First-principles data

Calculations on Au$_4$ZrSc$_5$ in P4/mmm with mBEEF yield a theoretical electronic band gap of 0.0 eV.
With HSE06, we obtain for NbHf$_2$TiC$_4$(11$\bar{2}$0) surface in R3m (8.0 Å thin film) a theoretical electronic band gap of 0.0 eV.
Calculations on Mo$_5$W$_4$Ta(110) surface in P4/mmm (8.9 Å thin film) with HSE06 yield a theoretical electronic band gap of 0.0 eV.
Calculations on Cs$_2$N$_3$Br in P4/mbm with HSE06 yield a theoretical electronic band gap of 5.2 eV.
With HSE06, we obtain for GaTi$_5$Sb$_2$ in I4/mcm a theoretical electronic band gap of 0.0 eV.
With r²SCAN, we obtain for AlMn$_2$Mo(110) surface in P4/mmm (4.2 Å thin film) (remark: doubtful) a theoretical electronic band gap of 0.0 eV.
With LDA, we obtain for BiZr in P2$_1$3 a theoretical electronic band gap of 0.0 eV.
With sX-LDA, we obtain for a two-dimensional crystal of Bi$_4$Sb$_2$SeTe$_8$ in Cm (2L) a theoretical electronic band gap of 0.7 eV.